formula, case, functional, remark, result
polar orthorhombic (Pca21) Hf0.5Zr0.5O2 with Sc on 12.5% of the cation sites and compensating vacancies on 3.12% of the O sites, "stress-free, one quasi-random Hf14Zr14Sc4O62 cell, single domain, axis 1 the long one and 3 along the polarization as counted from fluorite", hybrid DFT (HSE06), not checked against measurements, piezoelectric stress constant e31 -0.39 C/m2; piezoelectric stress constant e32 -1.18 C/m2; piezoelectric stress constant e15 -0.04 C/m2; piezoelectric stress constant e24 0.62 C/m2
NH₂ on O-precovered Mo(110) (10.7 O/nm²), lateral cell area: 1.12 nm², rev-vdW-DF2, the layer has a lower arrangement that the search missed, "shortest interfacial N–Mo bond, adsorbate N to surface Mo 2.14 angstrom; d(N–H) in the adsorbate 1.03 angstrom"
sapphire (alumina), "silicon at the aluminum position next to germanium at the aluminum position, charge -2, atom: O with 1 Si at 1.63 Å and 2 Al at 1.84 to 1.86 Å, 1.6 Å from the defect", r2SCAN ΔSCF, such values missed their lab check, binding-energy shift of the O 1s photoemission peak from its position in the defect-free material -0.18 eV; initial-state term of ΔE_B(O 1s) (defective minus perfect crystal) -0.17 eV; final-state contribution to the O 1s core-level shift relative to the perfect crystal -0.01 eV
amorphous In-Ga-Zn oxide (In:Ga:Zn = 2:1:1), "O atom (bonded to 2 In and 2 Zn; 3.20 Å from the defect) at an O vacancy holding one H (charge +1; as H on metal; the missing O was bonded to 2 In and 2 Zn; nearest metals Zn at 2.0 Å, In at 2.2 Å, In at 2.2 Å, Zn at 2.5 Å and Zn at 3.5 Å)", HSE06 on r2SCAN geometries, such values missed their lab check; a learned potential made the glass, oxygen-17 quadrupolar coupling C_Q -4.18 MHz